Simulation summary

Crystal, Symmetry, Functional, Result
Co2BiCsBr8, R-3, r²SCAN+U+rVV10, average cobalt spin moment with its induced spin polarisation included 3 Bohr magnetons
CrTl3F6, P2_1/c, r²SCAN+U, average chromium spin moment with its induced spin polarisation included 3 Bohr magnetons
CsCrGeTe3, P21/m, r²SCAN+rVV10, average chromium spin moment with its induced spin polarisation included 3 Bohr magnetons
VTaBa2O6, I4/mmm, r2SCAN, average vanadium spin moment with its induced spin polarisation included 1.94 Bohr magnetons
MnK2Br4, P2_1/m, r²SCAN+U+rVV10, average manganese spin moment with its induced spin polarisation included 5 Bohr magnetons
Zn2Cu4VSc, P4/mmm, r2SCAN, average vanadium spin moment with its induced spin polarisation included 1.19 Bohr magnetons
C10H14Cl2MnN2O2, P-1, r²SCAN+rVV10, average manganese spin moment with its induced spin polarisation included 5 Bohr magnetons
RbFeC2O6, R-3, r²SCAN+U, average iron spin moment with its induced spin polarisation included 5 Bohr magnetons